Simulation summary

m-HfO2(-111) with surface hydroxyls present as bridging OH (2.3 nm⁻²) and terminal OH (2.3 nm⁻²), reaction MoCl5 → MoCl4* + Cl*, 1.31 nm² cell
functional: optB88-vdW//r2SCAN+rVV10
remark: not checked against measurements; other bonds change too
ΔE_rxn (separated reactants → adsorbed products): -3.37 eV

amorphous SiO2 with 4.1 OH/nm², reaction O-[C10H23Si]* + Hf(NMe2)4 → O-Hf(NMe2)3* + [C10H23Si]NMe2 (Hf(NMe2)4 = tetrakis(dimethylamido)hafnium) at a full inhibitor layer of (dimethylamino)dimethyl(octyl)silane (bound by SiMe2(nOct)(NMe2) + H* → SiC10H23* + C2H7N; 2.8 per nm²), less one molecule per cell,, 1.45 nm² cell
functional: optB88-vdW//r2SCAN+rVV10
remark: not checked against measurements; one patch of a glass that a learned potential made; other bonds change too; the reference layer relaxed to a lower form; the slab has a lower form
ΔE_rxn (separated reactants → adsorbed products): -0.50 eV